Compound & Symmetry & System & Functional & Calculated direct band gap [eV] \\
\hline
Pb5S3SeTe & Imm2 & (100) surface, 4.3 Å film & DFT-r2SCAN & 1.383 \\